Computed values

When Mo3Ru in Pm-3n is calculated with r2SCAN meta-GGA, the density is 10.60 g/cm³, the energy above competing phases is 68 meV/atom, the cohesive energy is 5.73 eV/atom and the states at Fermi level is 1.00 per eV per atom.
When the (211) surface of Rh2MnSi in Fm-3m is calculated with r2SCAN meta-GGA, the work function is 4.2 eV.
We ran DD-r2SCANH on SiO2 in R-3m, No. 166 and found that its excess of the least direct gap over the band gap by DD-r2SCANH is 0.00 eV.
When MgRuO4H2 in P6_3/m, No. 176 is calculated with r2SCAN meta-GGA, the density is 3.64 g/cm³, the energy above competing phases is 89 meV/atom and the cohesive energy is 4.53 eV/atom.
When Ir2Ni in Immm, No. 71 is calculated with r2SCAN meta-GGA, the density is 18.81 g/cm³, the energy above competing phases is 7 meV/atom, the cohesive energy is 6.31 eV/atom and the states at Fermi level is 1.02 per eV per atom.
We ran r2SCAN meta-GGA on CdLi2SiO4 in I-42m, No. 121 and found that its magnetic moment is 0.0 μB per atom.
We ran GGA-PBEsol on CsGe4Nb16Te16 in P4/m, No. 83 and found that its calculated band gap is 0.0 eV.
We ran r2SCAN meta-GGA on the (31-1) surface of Mg3Os2O8 in C2/m and found that its surface energy is 1.0 J/m².
When Ti24ZnCu3Se48I in Pm, No. 6 is calculated with r2SCAN+rVV10, the volume is 24 Å³ per atom.
When Sn4Pt3Co in Cmce, No. 64 is calculated with r2SCAN meta-GGA, the magnetic moment is 0.0 μB per atom.
When TaCoB in Pnma is calculated with r2SCAN meta-GGA (remark: the magnetic order is undecided), the largest atomic moment is 0.37 μB, the magnetisation is 0.15 T, the size of the spin polarisation at Fermi level is 5 % and the lead of parallel spins over the best other order is 1 meV per magnetic atom.
We ran r2SCAN meta-GGA on Sr2LaV2O7 in P4bm and found that its density is 5.80 g/cm³, its energy above competing phases is 2 meV/atom, its cohesive energy is 6.22 eV/atom and its states at Fermi level is 0.14 per eV per atom.
When Nb3TaCd4O14 in R-3m, No. 166 is calculated with HSE06 hybrid DFT, the calculated band gap is 3.6 eV.
When ordered Sn0.5Ge0.5F2 in P2_12_12_1, No. 19 is calculated with r2SCAN+rVV10, the formation energy is -2.3 eV per atom.
We ran HSE06 hybrid DFT on SnBeP2 in Pna2_1, No. 33 and found that its calculated least direct gap is 1.58 eV and its calculated band gap with spin-orbit coupling is 1.47 eV.
When Be17Zr2 in R-3m, No. 166 is calculated with r2SCAN+rVV10, the magnetic moment is 0.0 μB per atom.
We ran r2SCAN meta-GGA on the (010) surface of Nb2Ta15Ti2Bi5O54 in P1, No. 1 (remark: perhaps lowered by a distortion) and found that its surface energy is 0.9 J/m².
We ran HSE06 hybrid DFT on K3LaF6 in P21/c and found that its calculated least direct gap is 8.36 eV and its calculated band gap with spin-orbit coupling is 8.31 eV.
When the (001) surface of Al15ZrHfPa3Lu20C32 in P1, No. 1 is calculated with RPBE, the adsorption energy of C by RPBE is 2.77 eV.
When WTeSe in Pnnm, No. 58 is calculated with r2SCAN meta-GGA, the shear modulus is 23 GPa and the Young's modulus is 56 GPa.
When ZnIr5Mg2B2 in P4/mbm, No. 127 is calculated with r2SCAN meta-GGA, the density is 14.16 g/cm³, the energy above competing phases is -56 meV/atom, the cohesive energy is 5.78 eV/atom and the states at Fermi level is 0.30 per eV per atom.
We ran r2SCAN meta-GGA on a H interstitial defect in Al8Nb3Ti in I4/mmm, No. 139 and found that its binding energy of one added H atom is 0.97 eV, its volume that one added H atom takes up is 1.3 Å³ and its change of the cell's net moment with one H atom added is 0.35 μB.
We ran r2SCAN meta-GGA on Os4ScSi2 in P4_2/mnm, No. 136 and found that its density is 13.56 g/cm³, its cohesive energy is 6.96 eV/atom and its states at Fermi level is 0.52 per eV per atom.
We ran r2SCAN+rVV10 on the (10-12) surface of HgTe in P3221 and found that its surface energy is 0.3 J/m².